At the rev-vdW-DF2 level, the surface reaction CH3CCH(ads) → CH3CC(ads) + H(ads) on Al/Ni-terminated NiAl(110) initially covered with Al(CH3) at 5.3 per nm² (slab cell with a surface area of 0.94 nm²) (remark: this method missed its lab check on clean surfaces' barriers; the layer rearranges into a higher form than its reference, and a lower one may exist) shows an activation barrier relative to the adsorbed reactant of 1.69 eV, an E_a of the reverse step, with the products adsorbed apart as the reference of 1.25 eV and a transition-state destabilisation relative to the clean surface, both energies referenced to the gas (positive = less stable) of 0.60 eV.
At the RPBE//rev-vdW-DF2 level, NH3* → NH2* + H* on Ru(10-15) with 1.2 chd per nm² (1.69 nm² cell, chd: 1,3-cyclohexadiene) shows an activation barrier relative to the adsorbed reactant of 1.21 eV and an E_a of the reverse step, with the products adsorbed apart as the reference of 1.72 eV.
At the r²SCAN+rVV10//rev-vdW-DF2 level, the dissociation step *Rh(CH2CHCH2)(CO) → *Rh(CH2CHCH2) + *CO on the (100) facet of Rh (remark: the same calculation in rev-vdW-DF2 missed its lab check) shows an activation barrier relative to the adsorbed reactant of 0.17 eV.
At the r²SCAN+rVV10//rev-vdW-DF2 level, H elimination from adsorbed cyclo[CH2CH2CH2CH2CH] to adsorbed cyclo[CH2CH2CH2CHCH] plus adsorbed H on the Si-terminated Mo5Si3(110) surface (remark: the same calculation in rev-vdW-DF2 missed its lab check) shows an activation barrier relative to the adsorbed reactant of 0.99 eV.
According to RPBE//rev-vdW-DF2, the surface reaction Ir(hfac)(CO)2* -> Ir(CF3C(O)CC(CF3)O)(CO)2* + H* over the (111) facet of Ir precovered with 11.2 Al per nm² (1.61 nm² cell, hfac: hexafluoroacetylacetonate) (remark: the surface itself rearranges; it may split as it lands; the layer rearranges into a higher form than its reference, and a lower one may exist; the search may have missed a lower arrangement of the layer; only an estimate, as no saddle converged; further bonds break past the saddle) has an activation barrier relative to the adsorbed reactant of 2.66 eV.
At the r²SCAN+rVV10//rev-vdW-DF2 level, the carbon-depositing step CCHCHCHCC* → CCHCHCHC* + C* on mixed aluminum/ruthenium-terminated RuAl(110) (remark: the same calculation in rev-vdW-DF2 missed its lab check; the slab's lower magnetic state isn't used) shows an activation barrier relative to the adsorbed reactant of 1.20 eV.
At the optB88-vdW//rev-vdW-DF2 level, the formation of Al(CH3)2* and H* from AlH(CH3)2* on the Al/Ir-terminated IrAl(110) slab with F preadsorbed at an areal density of 9.8 nm⁻² (slab cell with a surface area of 1.02 nm²) (remark: the same calculation in rev-vdW-DF2 missed its lab check on clean surfaces' barriers; the surface itself rearranges; the layer rearranges into a higher form than its reference, and a lower one may exist; an adsorbed state may be short-lived; it may split as it lands; the layer has a lower arrangement that the search missed; the saddle has no imaginary mode on a rigid slab; the search may have missed a lower arrangement of the layer; may include a further rebuilding of the surface) shows an activation barrier relative to the adsorbed reactant of 0.35 eV.
At the r²SCAN+rVV10//rev-vdW-DF2 level, Cl transfer from adsorbed SiClCH3 to the Si/Ti-terminated C54-TiSi2(131) surface (unit cell with a < b < c) to give SiCH3* and Cl* (remark: the same calculation in rev-vdW-DF2 missed its lab check) shows an activation barrier relative to the adsorbed reactant of 0.04 eV.
At the r²SCAN+rVV10//rev-vdW-DF2 level, Al(N(CH3)2)(CH3)2* → Al(CH3)2* + N(CH3)2* on the Al-terminated D0_23-ZrAl3(110) surface (remark: the same calculation in rev-vdW-DF2 missed its lab check) shows an activation barrier relative to the adsorbed reactant of 1.10 eV and an apparent activation energy relative to the gas-phase reactant of -1.11 eV.
According to optB88-vdW//rev-vdW-DF2, the reaction Al(EtCp)(CH3)2* → Al(CH3)2* + (EtCp)* on Al/Co-terminated CoAl(110) (remark: the same calculation in rev-vdW-DF2 missed its lab check; an adsorbate's ring lies on the surface, and has nearly left its metal; only an estimate, as no saddle converged) has an activation barrier relative to the adsorbed reactant of 0.23 eV.
According to rev-vdW-DF2, WOF4* → WOF3* + F* on the Si-terminated tetragonal WSi2(112) surface with 3.2 N(CH3)2/nm² preadsorbed (slab cell with a surface area of 1.24 nm²) (remark: this method missed its lab check on clean surfaces' barriers; DFT didn't follow the whole path) has an activation barrier relative to the adsorbed reactant of 0.54 eV.
According to optB88-vdW//rev-vdW-DF2, adsorbed CH3CH2C → adsorbed CH3CHC + adsorbed H on η2-CuAl(001) with Al/Cu termination, lattice axes labelled so that b < c < a (remark: the same calculation in rev-vdW-DF2 missed its lab check) has an activation barrier relative to the adsorbed reactant of 1.11 eV.
At the optB88-vdW//rev-vdW-DF2 level, the reaction SiF4* → SiF3* + F* on Si-terminated HfSi(210) (axes b < c < a) (remark: the same calculation in rev-vdW-DF2 missed its lab check; DFT didn't follow the whole path) shows an activation barrier relative to the adsorbed reactant of 0.17 eV and an apparent activation energy relative to the gas-phase reactant of -0.29 eV.
At the optB88-vdW//rev-vdW-DF2 level, the surface reaction HCOOH_ads → HCOO_ads + H_ads on Mo(110) with 7.1 × 10¹⁴ cm⁻² of preadsorbed CO (slab cell with a surface area of 1.12 nm²) (remark: the same calculation in rev-vdW-DF2 missed its lab check on clean surfaces' barriers; the layer rearranges into a higher form than its reference, and a lower one may exist) shows an activation barrier relative to the adsorbed reactant of 0.66 eV, an E_a of the reverse step, with the products adsorbed apart as the reference of 1.55 eV and a transition-state destabilisation relative to the clean surface, both energies referenced to the gas (positive = less stable) of 0.14 eV.
At the optB88-vdW//rev-vdW-DF2 level, the surface reaction CoCl2(ads) → CoCl(ads) + Cl(ads) on Co/Si-terminated CoSi(100) initially covered with CH3 at 6.8 per nm² (slab cell with a surface area of 1.17 nm²) (remark: the same calculation in rev-vdW-DF2 missed its lab check on clean surfaces' barriers; the layer rearranges into a higher form than its reference, and a lower one may exist; the barrier may be too high, as the path starts above the reactants' lowest state) shows an activation barrier relative to the adsorbed reactant of 0.73 eV and an E_a of the reverse step, with the products adsorbed apart as the reference of 0.86 eV.
According to rev-vdW-DF2, the reaction Ni(CH2CHCH2)(Cp)* → Ni(CH2CHCH2)* + (Cp)* on Ni-terminated δ-Ni2Si(100) (axes b < a < c) (remark: this method missed its lab check; an adsorbate's ring lies on the surface, and has nearly left its metal; the saddle has no imaginary mode on a rigid slab) has an activation barrier relative to the adsorbed reactant of 0.27 eV.
At the r²SCAN+rVV10//rev-vdW-DF2 level, the reaction Al(dmap)(CH3)* → Al(CH3)* + dmap* on Al-terminated Ni2Al3(10-11) (dmap: 1-dimethylamino-2-propoxide) (remark: the same calculation in rev-vdW-DF2 missed its lab check; DFT didn't follow the whole path) shows an activation barrier relative to the adsorbed reactant of 1.03 eV.
At the rev-vdW-DF2 level, the reaction CH3CH2OH* → CH3CHOH* + H* on Pt(111) (remark: this method missed its lab check) shows an activation barrier relative to the adsorbed reactant of 0.58 eV and an apparent activation energy relative to the gas-phase reactant of -0.10 eV.
According to RPBE//rev-vdW-DF2, the splitting of surface-bound CoI into adsorbed cobalt and iodine atoms on Co(0001) has an activation barrier relative to the adsorbed reactant of 0.08 eV.
At the r²SCAN+rVV10//rev-vdW-DF2 level, *Mo(NH3)P(PF3) → *Mo(NH3)P + *PF3 on β-Mo2N(001) (Mo/N-terminated) (remark: the same calculation in rev-vdW-DF2 missed its lab check; only an estimate, as no saddle converged; further bonds break past the saddle; the top lies below the separated reactants or products) shows an activation barrier relative to the adsorbed reactant of 0.19 eV.
According to optB88-vdW//rev-vdW-DF2, the dissociation of adsorbed SiI2N(CH3)2 into adsorbed SiIN(CH3)2 and I on the Si/Ti-terminated Ti5Si3(0001) surface (remark: the same calculation in rev-vdW-DF2 missed its lab check; the program warned about an electronic state) has an activation barrier relative to the adsorbed reactant of 0.67 eV.
According to r²SCAN+rVV10//rev-vdW-DF2, the reaction Al(CH3CH(CH2)CH3)(acac)* → Al(CH3CH(CH2)CH3)* + acac* on Al/Cu-terminated θ-CuAl2(101) (acac: acetylacetonate) (remark: the same calculation in rev-vdW-DF2 missed its lab check) has an activation barrier relative to the adsorbed reactant of 1.32 eV.
According to r²SCAN+rVV10//rev-vdW-DF2, the SiHCH2CHCH2* → CH2CHCH2* + SiH* step on the Ni/Si-terminated NiSi(010) slab (bulk axes ordered b < a < c) (remark: the same calculation in rev-vdW-DF2 missed its lab check) has an activation barrier relative to the adsorbed reactant of 1.00 eV.
According to RPBE//rev-vdW-DF2, the dissociation of adsorbed HfH(NH)F into adsorbed HfH(NH) and F on the Hf/N-terminated HfN(100) surface has an activation barrier relative to the adsorbed reactant of 1.47 eV.